When a free-standing (110) slab of tetragonal (P42/nmc) HfO2 with 4 cation layers (indexed on a 3.6 × 3.6 × 5.2 Å cell, in-plane lattice relaxed, with areas as cut, bare, held to its symmetry) is calculated with r2SCAN on r2SCAN+rVV10 geometries (remark: not checked against measurements), the energy of the uncleaved crystal above the bulk monoclinic phase (space group P21/c) is 147.5 meV per cation.
We ran HSE06 on r2SCAN+rVV10 geometries on a freestanding (100)-oriented Hf0.5Zr0.5O2 thin film 8 cation layers thick, cut from the ferroelectric orthorhombic Pca2_1 phase (polar axis c, Hf and Zr in alternate planes, in-plane lattice relaxed, with areas as cut, bare, faces named by its polarization as cut) (remark: not checked against measurements) and found that its energy of the uncleaved crystal above the bulk monoclinic phase (space group P21/c) is 66.5 meV per cation.
We ran LDA on r2SCAN+rVV10 geometries on a free-standing (011) film of 8 cation layers cut from non-polar orthorhombic (Pbcn) ZrO2 (indexed on a 5.0 × 5.6 × 5.2 Å cell, bare) (remark: not checked against measurements) and found that its energy of the uncleaved crystal above the bulk monoclinic phase (space group P21/c) is 198.1 meV per cation.